First-principles data

4H-silicon carbide (#186), Si–Ga defect pair (SiC–GaSi), 4H polytype, charge 0, Cs symmetry, atom: the defect's Si, with 3 Si and 1 Ga as neighbours by r2SCAN -> Einstein wavenumber ν̃_E in the stiffest direction with the remaining atoms held fixed 517 1/cm, middle principal Einstein frequency of the atom with the rest of the lattice held fixed 498 1/cm, Einstein-oscillator wavenumber ν̃_E for one atom vibrating along its axis of smallest force constant in an otherwise rigid lattice 416 1/cm
c-indium oxide, Si–F defect pair (SiIn–FO), charge +2, C1 symmetry, atom: the defect's F, with 3 In and 3 O as neighbours by r2SCAN -> Einstein wavenumber ν̃_E in the stiffest direction with the remaining atoms held fixed 436 1/cm, middle principal Einstein frequency of the atom with the rest of the lattice held fixed 279 1/cm, Einstein-oscillator wavenumber ν̃_E for one atom vibrating along its axis of smallest force constant in an otherwise rigid lattice 241 1/cm